Simulation summary

orthorhombic Bi3SbO7 [C2221] was studied in DFT-r2SCAN, where its Bader volume averaged over Bi sites equals 18.0 Å^3, its Bader volume averaged over Sb sites equals 9.1 Å^3 and its Bader volume averaged over O sites equals 14.2 Å^3.

Within DFT-r2SCAN, CsCl-type LaCd [Pm-3m] is found to have a mean La spin magnetic moment including the spin polarization it induces of 0.44 Bohr magnetons.

trigonal RhPt4Cu7 [P-3m1] was studied in DFT-r2SCAN, where its magnitude of the Rh spin magnetic moment with spin-orbit coupling equals 0.55 Bohr magnetons and its total spin magnetization with SOC equals 0.67 μB per formula unit.

Within DFT-r2SCAN, Sr2Au4In3 [Cmce] is found to have an EFG V_zz (Sr) of 1.30 ×10²¹ V/m², an electric field gradient asymmetry η at the strontium nucleus of 0.07, an abs(C_Q) for Sr of 9.62 MHz and a highest pure quadrupole resonance frequency of strontium of 1.60 MHz.

Within DFT-r2SCAN, CaHfRh4Si4 [P4/mmm] is found to have an abs(C_Q) for Hf of 531 MHz, a highest pure quadrupole resonance frequency of hafnium of 114 MHz, an EFG V_zz (Rh) of 0.56 ×10²¹ V/m² and an electric field gradient asymmetry η at the rhodium nucleus of 0.25.

Within r2SCAN+U, monoclinic Tl3PuBr6 [P21/c] is found to have a calculated energy band gap of 2.0 eV.

SrZnOSe [P63mc] was studied in DFT-r2SCAN, where its K/G equals 2.03, its longitudinal speed of sound equals 4.56 km/s, its transverse sound velocity equals 2.49 km/s, its average sound velocity equals 2.77 km/s, its θ_D equals 301 K and its κ_min equals 0.70 W m⁻¹ K⁻¹.

tetragonal Cs4H2S [I-42d] was studied in r2SCAN+rVV10, where its calculated E_g (direct) equals 3.15 eV.